Simulation summary

compound, space group, case, theory, remark, result
RhSi, Pnma, "Pd hopping between interstitial positions, axes b < a < c", RPBE on r²SCAN geometries, not checked against measurements, "Em along [010] 0.62 eV; 3D migration barrier 1.73 eV; highest saddle-point energy along the Pd diffusion path relative to bulk Pd 3.24 eV; energy of the true interstitial relative to the lowest-energy configuration, in which it occupies a host site 0.21 eV; activation energy for migration as a true interstitial, with no stop on a host atom's site 1.42 eV"
HfC, Fm-3m, "Sc migration by the vacancy mechanism, on Hf's site, paired with a vacancy of Hf", RPBE on r²SCAN geometries, not checked against measurements; a lower path may be missing; activation energies built on it missed their lab check, "3D migration barrier 5.31 eV; peak energy of the highest impurity–vacancy exchange step, measured from the most strongly bound impurity–vacancy pair 5.22 eV"